Computed values

Within r2SCAN, an O atom (neighbours Ga at 1.81 Å (which has 4 O), Ga at 1.81 Å (4 O), Zn at 2.07 Å (4 O); 3.29 Å from the defect) at an O vacancy (charge +2; the missing O was bonded to 2 Ga and 1 Zn; nearest metals Ga at 1.6 Å, Ga at 2.0 Å, Zn at 2.0 Å, Zn at 3.0 Å and Zn at 3.4 Å) in a-Ga-Zn-O (cation ratio Ga:Zn = 1:1) (remark: not checked against measurements; a learned potential made the glass; includes a lasting rearrangement of the glass; without the cell's charged background, about 0.2 eV higher per unit of positive charge; with the core hole its sign may differ) is found to have an initial-state O 1s binding-energy shift (relative to its element's mean in the defect-free film) of -0.48 eV and an initial-state O 1s binding-energy shift (relative to the same atom without the defect) of -0.65 eV. Within r2SCAN, an O atom (bonded to 3 In; 3.22 Å from the defect) at an O vacancy holding two H (charge +2; as one H on metal and a hydroxyl; the missing O was bonded to 2 Ga; nearest metals Ga at 1.8 Å, Ga at 2.0 Å, Ga at 2.7 Å, In at 3.3 Å and In at 3.5 Å) in a-In-Ga-O (cation ratio In:Ga = 1:2) (remark: not checked against measurements; a learned potential made the glass; without the cell's charged background, about 0.2 eV higher per unit of positive charge; with the core hole its sign may differ) is found to have an initial-state O 1s binding-energy shift (relative to its element's mean in the defect-free film) of -0.33 eV and an initial-state O 1s binding-energy shift (relative to the same atom without the defect) of 0.09 eV. Within r2SCAN, an O atom (bonded to 1 Ga and 2 Zn; 3.69 Å from the defect) at interstitial H (charge -1; as a hydroxyl; nearest metals Zn at 2.4 Å, Zn at 2.5 Å, Zn at 2.5 Å, Zn at 2.6 Å and Ga at 2.8 Å) in a-Ga-Zn-O (cation ratio Ga:Zn = 1:5) (remark: not checked against measurements; a learned potential made the glass; metals trap two of the electrons, and in HSE06 such forms are almost never as stable as charge +1; includes a lasting rearrangement of the glass; without the cell's charged background, about 0.2 eV higher per unit of positive charge; with the core hole its sign may differ) is found to have an initial-state O 1s binding-energy shift (relative to its element's mean in the defect-free film) of -0.09 eV and an initial-state O 1s binding-energy shift (relative to the same atom without the defect) of 0.15 eV. An O atom (of a hydroxyl; neighbours Zn at 2.06 Å (which has 4 O), In at 2.17 Å (6 O), In at 2.36 Å (4 O); H at 0.993 Å; 0.99 Å from the defect) at interstitial H (charge -1; as a hydroxyl; nearest metals In at 2.6 Å, Zn at 2.6 Å, Zn at 2.6 Å, In at 2.7 Å and In at 2.8 Å) in amorphous 2:1:2 indium-gallium-zinc oxide was studied in r2SCAN (remark: not checked against measurements; a learned potential made the glass; it may ionize in a larger cell; metals trap two of the electrons, and in HSE06 such forms are almost never as stable as charge +1; without the cell's charged background, about 0.2 eV higher per unit of positive charge; with the core hole its sign may differ), where its initial-state O 1s binding-energy shift (relative to its element's mean in the defect-free film) equals 0.48 eV and its initial-state O 1s binding-energy shift (relative to the same atom without the defect) equals 0.05 eV. An O atom (bonded to 2 Ga and 1 Zn; 2.64 Å from the defect) at an O vacancy holding one H (charge -1; as H on metal; the missing O was bonded to 1 In and 2 Ga; nearest metals Ga at 1.9 Å, Ga at 1.9 Å, Zn at 3.0 Å, Ga at 3.1 Å and Ga at 3.2 Å) in amorphous 1:2:1 indium-gallium-zinc oxide was studied in r2SCAN (remark: not checked against measurements; a learned potential made the glass; it may ionize in a larger cell; metals trap two of the electrons, and in HSE06 such forms are almost never as stable as charge +1; includes a lasting rearrangement of the glass; without the cell's charged background, about 0.2 eV higher per unit of positive charge; with the core hole its sign may differ), where its initial-state O 1s binding-energy shift (relative to its element's mean in the defect-free film) equals 0.22 eV and its initial-state O 1s binding-energy shift (relative to the same atom without the defect) equals -0.03 eV. An O atom (bonded to 1 In and 2 Ga; 2.81 Å from the defect) at an O vacancy with one H 2.8 Å away (charge -1; as H on metal; the missing O was bonded to 4 In; the metals nearest to the vacant site are In at 1.7 Å, In at 2.0 Å, In at 2.2 Å, In at 2.4 Å and Ga at 3.4 Å) in amorphous In-Ga-Zn oxide (In:Ga:Zn = 3:2:1) was studied in r2SCAN (remark: not checked against measurements; a learned potential made the glass; it may ionize in a larger cell; metals trap two of the electrons, and in HSE06 such forms are almost never as stable as charge +1; without the cell's charged background, about 0.2 eV higher per unit of positive charge; with the core hole its sign may differ), where its initial-state O 1s binding-energy shift (relative to its element's mean in the defect-free film) equals -0.24 eV and its initial-state O 1s binding-energy shift (relative to the same atom without the defect) equals -0.06 eV. Within r2SCAN, an O atom (bonded to 3 In and 1 Ga; 2.90 Å from the defect) at an O vacancy holding two H (charge 0; as two H on metals; the missing O was bonded to 2 Ga and 1 Zn; nearest metals Ga at 1.6 Å, Ga at 2.1 Å, Zn at 2.1 Å, Ga at 3.2 Å and In at 3.5 Å) in amorphous 10:1:1 indium-gallium-zinc oxide (remark: not checked against measurements; a learned potential made the glass; includes a lasting rearrangement of the glass; with the core hole its sign may differ) is found to have an initial-state O 1s binding-energy shift (relative to its element's mean in the defect-free film) of 0.04 eV and an initial-state O 1s binding-energy shift (relative to the same atom without the defect) of 0.23 eV. An O atom (bonded to 4 In; 3.62 Å from the defect) at interstitial H (charge +1; as a hydroxyl; nearest metals Zn at 2.4 Å, In at 2.6 Å, In at 2.8 Å, In at 2.9 Å and In at 3.0 Å) in a-In-Zn-O (cation ratio In:Zn = 2:1) was studied in r2SCAN (remark: not checked against measurements; a learned potential made the glass; the structure isn't a minimum in HSE06; without the cell's charged background, about 0.2 eV higher per unit of positive charge; with the core hole its sign may differ), where its initial-state O 1s binding-energy shift (relative to its element's mean in the defect-free film) equals -0.39 eV and its initial-state O 1s binding-energy shift (relative to the same atom without the defect) equals 0.10 eV.